Simulation summary

According to GAM, a (100)-oriented surface of tetragonal AlCo2U2 (P4/mbm) (10.5 Å film) (remark: doubtful) has a calculated band gap of 0.0 eV.
According to rVV10, trigonal PtZrS3Te (P3m1) has a mean density of states in a window of roughly ±0.4 eV centred on E_F of 0.275 states/eV per atom, a G_VRH of 23.32 GPa, a polycrystalline Young's modulus (Hill) of 58.63 GPa, an elastic stiffness coefficient c11 of 122.2 GPa, an elastic stiffness coefficient c12 of 33.07 GPa and an elastic stiffness coefficient c13 of 18.33 GPa.
At the GGA-PBEsol level, trigonal In2AuNi (P-3m1) shows a Θ_D (elastic) of 205.4 K.
According to r²SCAN, the (100) surface of Fe4Pd4Ni5 (I4/m) (4.7 Å film) has a magnetic moment of 1.4 μB per atom.
According to r²SCAN, orthorhombic Sn4Ag (Ccce) has a volume per atom of 26 Å³ per atom.
At the r²SCAN+D3(BJ)-ATM level, Sc2CuS (Cmcm) shows a volume per atom of 17 Å³ per atom.
According to WC, a (010)-oriented surface of monoclinic Al5P2As2Sb (Cm) (8.0 Å film) has a calculated direct gap E_g,dir of 1.283 eV.
At the r²SCAN level, a neutral Sn-on-Ge antisite in a sheet of Ge2SnF8 (33-atom cell, from the pure elements) shows a defect formation energy of -0.9 eV.
At the HISS level, a (010)-oriented surface of orthorhombic NiPt5Ge3 (Amm2) (11.5 Å film) shows a calculated band gap of 0.0 eV.
At the HSE12 level, a two-dimensional structure of monoclinic ThSe2Cl2 (C2/m) (2 layers) shows a calculated direct gap E_g,dir of 2.796 eV and a harmonic mean of the directional hole effective masses of 4.550 m_e.
At the HSE level, the (11-20) surface of BeCdSSe (P3m1) (13.3 Å film) shows a calculated band gap of 2.5 eV.
According to r²SCAN, monoclinic In8P6AsSb (Pm) has a lattice parameter a of 7.364 Å, a unit-cell parameter b of 4.251 Å and a c of 14.11 Å.
At the r²SCAN level, the (10-10) surface of Y3ZnGa3Ge2 (P-62m) (6.1 Å film) shows a mean density of states in a window of roughly ±0.2 eV centred on E_F of 0.286 states/eV per atom.
According to LDA, a (110)-oriented surface of pyrite-type GeN2 (Pa-3) (9.9 Å film) (remark: doubtful: it includes the strain energy of another functional's geometry) has a surface formation energy of 2.8 J/m2.
According to GGA-PBEsol, a neutral Fe vacancy (VFe) in tetragonal NiPd9Fe2 (P4/mmm) (48-atom cell) has a mean density of states in a window of roughly ±0.4 eV centred on E_F of 1.155 states/eV per atom, a spin polarization ratio near the Fermi energy of -35.09 % and a highest spin magnetic moment among all atomic sites of 3.297 μB.
At the SevenNet-0 (machine-learned potential) level, Ti on the Zr site (TiZr) (site 2 of 3) in trigonal Al2W3Zr3C4 (P3m1) (1 in 12) shows a substitutional energy of -0.2 eV.
At the MACE-MPA-0 (machine-learned potential) level, NaCuC2 (P4/mmm) shows a lowest optical phonon frequency at Γ (imaginary shown as negative) of 116.4 cm-1.
According to HSE, rhombohedral InCsBr3 (R-3) has a calculated band gap of 1.2 eV.
According to GGA-PBEsol, W on the Ru site (WRu) in rhombohedral RuLaBa2O6 (R-3) (1 in 4) (remark: not the ground state) has a total spin magnetic moment of the cell of 8 μB and a highest spin magnetic moment among all atomic sites of 1.513 μB.
According to v2-sregTM, a (110)-oriented surface of tetragonal AgZr2Sc2 (I4/mmm) (9.0 Å film) has a mean density of states in a window of roughly ±0.2 eV centred on E_F of 1.447 states/eV per atom.
According to r²SCAN, hexagonal AlZn3Ag3 (P6_3/m) has a ΔH_f of 0.0 eV atom⁻¹.
According to r²SCAN+D4, a neutral Ga vacancy in GaAl2As3 (Cmc21) (72-atom cell) (remark: doubtful: the moment doesn't fit the electron count, so bands are partly filled on this k-mesh) has a total spin magnetic moment of the cell of 2 μB and a highest spin magnetic moment among all atomic sites of 0.345 μB.
According to r²SCAN+D3(BJ), Ba substituting for Ca in Ca2Cu3O5 (Cmmm) (1 in 8) has a mean density of states in a window of roughly ±0.4 eV centred on E_F of 0.252 states/eV per atom.
At the LDA level, rhombohedral InKCl3 (R3) shows a G_VRH of 5.68 GPa, a polycrystalline Young's modulus (Hill) of 15.70 GPa, an elastic stiffness coefficient c11 of 38.27 GPa and an elastic stiffness coefficient c12 of 26.49 GPa.